First-principles data

compound & symmetry & theory & remark & result \\
\hline
La2Ir3Si3 & I-4m2 & GGA-PBE & - & computed E_g 0.00 eV \\
FeTi2O4 & C2/c & r²SCAN+U & - & heat of formation -2.68 eV atom⁻¹ \\
Lu2CoHfO6 & P21/c & r²SCAN+U & the magnetic order is undecided & net magnetization 0.30 μB per atom \\
OsIrB2 & Imm2 & r²SCAN & - & heat of formation -0.23 eV atom⁻¹ \\